We ran r²SCAN+rVV10 on the InI$_3$ adsorption complex on clean Cu(111) (not dissociated, surface concentration 1.14E14 cm-2) (remark: this method missed its lab check; partly dissociated, with a bond stretched by over 18%; counts from the monomer, though the vapour can be largely dimers; at best metastable, as a reacted form is lower in r2SCAN+rVV10) and found that its energy of adsorption, negative when adsorption is favorable is -3.37 eV. When monolayer BN on a polar monolayer of CuBiP2Se6 (√7×√7 on 1×1 cells, rotated by 19°, the polar layer strained to fit, the polar layer's dipole away from BN, which lies on its side without the Cu) is calculated with r²SCAN+rVV10 (remark: not checked against measurements), the calculated bandgap is 1.64 eV. We ran B2GP-PLYP-D3(BJ)//ωB97X-D3(BJ) on gaseous MnCp(NH2) (name: amido(cyclopentadienyl)manganese) (remark: not checked against measurements; spin-contaminated; an electronic state is unsure) and found that its VEA is -0.15 eV. We ran B2GP-PLYP-D3(BJ)//ωB97X-D3(BJ) on the gas-phase dissociative electron attachment e⁻ + SnCl2(NMe2)2 → SnCl2(NMe2) + NMe2⁻ (remark: not checked against measurements) and found that its thermochemical threshold at 0 K is 1.71 eV. We ran scalar-relativistic CCSD(T) on an isolated system of one neutral helium atom and one neutral zirconium atom (lowest-energy state found, with respect to the isolated atoms) (remark: not checked against measurements) and found that its interaction energy at a separation of 0.7 Å is 75.44 eV, its interaction energy at a separation of 0.8 Å is 48.23 eV, its interaction energy at a separation of 0.9 Å is 31.71 eV, its interaction energy at a separation of 1 Å is 21.03 eV, its interaction energy at a separation of 1.1 Å is 13.90 eV and its interaction energy at a separation of 1.2 Å is 9.096 eV. We ran CCSD(T)//ωB97X-D3(BJ) on gaseous Al(vinyl)2 (name: divinylaluminium) (remark: not checked against measurements) and found that its ionisation energy (vertical) is 7.21 eV, its adiabatic ionization energy is 6.30 eV, its VEA is 0.80 eV, its electron affinity (adiabatic) is 1.21 eV and its anion VDE is 1.51 eV. When the transition state of the gas-phase oxidative addition Rh(MeCp) + SiH2Cl2 → Rh(SiH2Cl)(MeCp)Cl (singlet pathway, elementary step 2 of 2) is calculated with ωB97X-D3(BJ), the length of the Si–Cl bond that is cleaved in the reaction is 2.32 Å, the Mayer bond order of the Si–Cl bond broken in the reaction is 0.64, the Rh–Si separation for the bond created by the reaction is 2.25 Å, the MBO(Rh–Si) for the bond formed during the reaction is 0.79, the Rh–Cl separation for the bond created by the reaction is 2.40 Å and the MBO(Rh–Cl) for the bond formed during the reaction is 0.50. When the homogeneous gas reaction in which Nb(CH$_3$O)$_5$ and SiH$_2$Cl$_2$ swap ligands to yield Nb(CH$_3$O)$_4$Cl and SiH$_2$ClOCH$_3$ is calculated with ωB97M-V//ωB97X-D3(BJ) (remark: not checked against measurements; a lower saddle may exist), the enthalpy of the singlet transition state for step 2 of 2 relative to the separated reactants at 298 K is -39.4 kJ mol⁻¹.